Calculated properties

Ba3Sn2S in Cmmm / DFT (r2SCAN) / ΔEf: -1.3 eV/atom
BiSbTe2 in P3m1 / DFT (PBEsol) / ΔEf: -0.2 eV/atom
Nb2CoB4 in C2/m, monoclinic / DFT (r2SCAN) / ΔEf: -0.7 eV/atom
SmAg2In in Fm-3m / DFT (r2SCAN) / ΔEf: -0.4 eV/atom
defect chalcopyrite CdGa2Te4 / DFT (r2SCAN) / ΔEf: -0.5 eV/atom
GaAlN2 in P-4m2 / hybrid DFT (HSE06) / ΔEf: -1.0 eV/atom
NaGe2Si4 in Cmcm, orthorhombic / r2SCAN+rVV10 / ΔEf: 0.0 eV/atom
Li2In3 in I41/amd, tetragonal / DFT (r2SCAN) / ΔEf: -0.3 eV/atom
Hf3Au2BeAl3 in P-62m, hexagonal / DFT (r2SCAN) / ΔEf: -0.5 eV/atom
Tl4AgTe2I in I4/mcm, tetragonal / r2SCAN+rVV10 / ΔEf: -0.3 eV/atom
Sr7Tl6Br2 in Fm-3m, cubic / r2SCAN+rVV10 / ΔEf: -0.7 eV/atom
NaIrS2 in P63/mmc, hexagonal / DFT (r2SCAN) / ΔEf: -0.8 eV/atom
SrCuSbF in P4/nmm, tetragonal / r2SCAN+rVV10 / ΔEf: -1.9 eV/atom
Ti2NbZnC in P4/mmm, tetragonal / DFT (PBE) / ΔEf: -0.4 eV/atom
Ba4PtSe3 in Pm-3m, cubic / r2SCAN+rVV10 / ΔEf: -2.0 eV/atom
RbKSe3 in Cmc21, orthorhombic / DFT (r2SCAN) / ΔEf: -0.9 eV/atom